DFT results

According to r²SCAN, MnRh5 [Cmmm, No. 65] (remark: doubtful: it includes the strain energy of another functional's geometry) has a formation enthalpy of -0.13 eV per atom.
At the PET-OMAD-S (machine-learned potential) level, Ti3Ag [Pm-3n] shows a formation enthalpy of 0.00 eV per atom.
According to WC, CsPbAs [R3m, No. 160] (remark: doubtful: it includes the strain energy of another functional's geometry) has a formation enthalpy of -0.34 eV per atom.
According to HSE06, SrMgBi [I4/mmm, No. 139] (remark: doubtful: it includes the strain energy of another functional's geometry) has a formation enthalpy of -0.71 eV per atom.
According to RPA@r²SCAN, Co2Al2Ge [P-3m1, No. 164] has a formation enthalpy of -0.34 eV per atom.
According to r²SCAN, BaLiAgGa [P2_1/m, No. 11] (2 + 2 superlattice) has a formation enthalpy of -0.30 eV per atom.
At the MACE-MPA-0 (machine-learned potential) level, CoCu2 [Cmcm, No. 63] shows a formation enthalpy of 0.16 eV per atom.
According to RPA@r²SCAN, L10 VPt has a formation enthalpy of -0.62 eV per atom.
At the GGA-PBEsol level, CaMgNbN3 [C2, No. 5] shows a formation enthalpy of -1.18 eV per atom.
At the rVV10 level, TaNbPt2Se6Te2 [P3m1, No. 156] (1 + 1 superlattice) shows a formation enthalpy of -0.42 eV per atom.
According to r²SCAN, Ni6SnSb [Fm-3m, No. 225] (1 + 1 superlattice) has a formation enthalpy of -0.13 eV per atom.
According to N12, LiAgP2 [Cc, No. 9] (remark: doubtful: it includes the strain energy of another functional's geometry) has a formation enthalpy of -0.16 eV per atom.
According to MACE-MPA-0 (machine-learned potential), MoCr5Al2 [P-4m2, No. 115] has a formation enthalpy of -0.05 eV per atom.
According to SOGGA, ordered GeAs0.5P0.5 [Aem2, No. 39] (4 + 4 superlattice) has a formation enthalpy of -0.01 eV per atom.
According to r²SCAN, SrMgPd2Si2 [P-3m1] has a formation enthalpy of -0.70 eV per atom.
At the r²SCAN level, LaSc3As2P2 [Cmmm] (1 + 1 superlattice) shows a formation enthalpy of -1.62 eV per atom.